Calculated properties

When C12H8Ag2N8O6 (C2/c) is calculated with r²SCAN+rVV10, the ΔE_hull is 487 meV per atom, the cohesive energy E_c is 4.83 eV/atom and the D_calc is 2.60 g/cm3. We ran r2SCAN on Sn7Ag5Ba (Imm2) and found that its average volume per atom is 24.3 Å³ per atom. When KAs4O6N3 (P6/mmm) is calculated with r²SCAN shifted to the HSE06 gap, the n_∞ is 1.88, the high-frequency dielectric constant is 3.52, the real part of the complex refractive index at 589 nm is 1.92, the birefringence in the long-wavelength limit is 0.123, the double refraction for 589 nm light is 0.146 and the V-number is 25. We ran r²SCAN+U+rVV10 on FrV2Br6 (C2/m) and found that its on-site magnetic moment m_V is 2.26 μ_B. When MoNi2Pt2 (C2/m) is calculated with r2SCAN, the real dielectric function ε_1(633 nm) is -2.2 and the optical dielectric constant (imaginary part, 633 nm) is 47. When Ga3InZn (I4mm) is calculated with r2SCAN, the R at λ = 450 nm is 84 %, the R at λ = 550 nm is 82 %, the R at λ = 633 nm is 83 % and the R at λ = 650 nm is 82 %. When LaNiSbH2 (P63/mmc) is calculated with r2SCAN, the d_NN(Ni–H) is 1.57 Å, the d_NN(Ni–Sb) is 2.53 Å and the d_NN(La–H) is 2.61 Å. When Sr3Pd4As4 (Immm) is calculated with r2SCAN, the CIELAB lightness L* is 70, the CIE a* is -1, the b* coordinate in CIELAB colour space is 9 and the metric chroma C*_ab is 9. We ran r²SCAN+U on BiCo4O8 (C2/m) and found that its compression modulus is 130 GPa. We ran r2SCAN on BBO (BaB2O4) (R3c) and found that its ratio of bulk to shear moduli (K/G) is 4.71, its longitudinal wave velocity is 4.31 km s⁻¹, its speed of sound (transverse waves) is 1.75 km s⁻¹, its average speed of sound is 1.98 km s⁻¹, its Θ_D is 246 K and its theoretical minimum κ_L is 0.76 W/(m·K). We ran r2SCAN on Fe3CaN3 (P2_1/m) and found that its θ_CW is -1040 K. When Sc2MgPd (P4/mmm) is calculated with r2SCAN, the bandwidth of hyperbolic dispersion is 0.00 eV and the mean imaginary dielectric constant ε₂ due to interband transitions at wavelengths of 800 to 2500 nm is 34. When ZnCo3Sc2 (P6_3/mmc) is calculated with r2SCAN, the E_f is -0.31 eV/atom. When V2Cr2Mn (Cmcm) is calculated with r2SCAN, the average volume per atom is 12.9 Å³ per atom. When lanthanum selenate (La2(SeO4)3) (R-3c) is calculated with r2SCAN, the 2p orbital population per O atom (occupied states) is 4.8 and the barycentre of the filled part of the O 2p band referenced to the valence band edge E_v is -1.72 eV. When V2CrO6 (C2) is calculated with r²SCAN+U, the electron DOS mass m_de is 3.0 m0, the N_C (300 K) is 1.3e+20 cm^-3, the energy difference from the first conduction band to the next with the same spin is 0.05 eV, the energy distance to the bottom of the conduction band of opposite spin is 0.40 eV, the m_h* is 8.8 m0 and the valence-band density-of-states effective mass is 6.1 m0. When LiBaTaS4 (P21/m) is calculated with r²SCAN+rVV10, the ΔE_hull is 89 meV per atom, the cohesive energy E_c is 5.08 eV/atom, the D_calc is 4.21 g/cm3 and the DFT+SOC formation energy is -1.576 eV/atom. We ran r2SCAN on Al12Cu7Ba2 (P-6) and found that its density of states at the Fermi level is 0.33 per eV per atom. When Na4Y3PuSe8 (R-3m) is calculated with r²SCAN+rVV10, the calculated band gap including spin-orbit coupling is 0.83 eV. We ran r²SCAN+rVV10 shifted to the HSE06 gap on Bi2Na8Se (Immm) and found that its refractive index along the a axis at 589 nm is 3.41, its refractive index along the b axis at 589 nm is 3.55 and its n (E ∥ c, λ = 589 nm) is 3.27. We ran r2SCAN on La3Ir3Si (C2/m) and found that its interband ε_2 at 0.5 eV is 76, its interband ε_2 at 0.75 eV is 41, its interband ε_2 at 1 eV is 31, its interband ε_2 at 1.25 eV is 27, its interband ε_2 at 1.5 eV is 23 and its interband ε_2 at 2 eV is 22. When Al3Cu2IrY3 (P-62m) is calculated with r2SCAN, the 3p orbital population per Al atom (occupied states) is 2.4 and the Al 3p-band center vs. E_F (occupied states) is -2.72 eV. When Pt2Rh3Nb3 (Pmmm) is calculated with r2SCAN, the bulk resistivity times mean free path along the axis where the product is largest is 22.2 ×10⁻¹⁶ Ω m². We ran r²SCAN+U on Cr3B7O13I boracite and found that its compression modulus is 166 GPa. When Pd5RhMg6 (Cmmm) is calculated with r2SCAN, the stiffness coefficient c11 is 176 GPa, the stiffness coefficient c12 is 46.6 GPa, the stiffness coefficient c13 is 102 GPa, the stiffness coefficient c22 is 175 GPa, the stiffness coefficient c23 is 103 GPa and the stiffness coefficient c33 is 122 GPa. When ThLiNaS3 (P2_1/m) is calculated with r²SCAN shifted to the HSE06 gap, the n_∞ is 2.24, the high-frequency dielectric constant is 5.01, the real part of the complex refractive index at 589 nm is 2.35, the birefringence in the long-wavelength limit is 0.120, the double refraction for 589 nm light is 0.140 and the V-number is 15. When Pd4SnB (Cmc21) is calculated with r2SCAN, the average volume per atom is 15.3 Å³ per atom. We ran r2SCAN on GaNiEr (Pnma) and found that its ratio of absorption cross-section to particle volume for a small sphere suspended in water at wavelengths of 400 to 700 nm is 19 μm²/μm³ and its ratio of absorption cross-section to particle volume for a small sphere suspended in water at wavelengths of 700 to 1350 nm is 5.8 μm²/μm³. When Cu3PtLa2Ge4 (P-4m2) is calculated with r2SCAN, the 5d orbital population per La atom (occupied states) is 2.3, the La 5d-band center vs. E_F (occupied states) is -2.72 eV, the 4f orbital population per La atom (occupied states) is 0.2, the La 4f-band center vs. E_F (occupied states) is -1.97 eV, the 5d orbital population per Pt atom (occupied states) is 9.0 and the Pt 5d-band center vs. E_F (occupied states) is -3.66 eV. When Ni2MgLa7 (P4/mbm) is calculated with r2SCAN, the main component V_zz of the EFG tensor at Mg is 0.17 ×10²¹ V/m², the quadrupole asymmetry parameter for magnesium is 0.00, the Mg NQCC (absolute value) is 0.803 MHz, the highest ν_NQR(Mg) is 0.241 MHz, the main component V_zz of the EFG tensor at Ni is 6.26 ×10²¹ V/m² and the quadrupole asymmetry parameter for nickel is 0.48. We ran r2SCAN on Y2CaSi2S8 (Cc) and found that its stiffness coefficient c11 is 72.5 GPa, its stiffness coefficient c12 is 24.5 GPa, its stiffness coefficient c13 is 37.5 GPa, its stiffness coefficient c22 is 63.4 GPa, its stiffness coefficient c23 is 34.0 GPa and its stiffness coefficient c33 is 96.3 GPa. When As3SI7 (Cm) is calculated with r²SCAN+rVV10, the ΔE_hull is 35 meV per atom, the cohesive energy E_c is 2.20 eV/atom, the D_calc is 4.94 g/cm3 and the DFT+SOC formation energy is -0.157 eV/atom.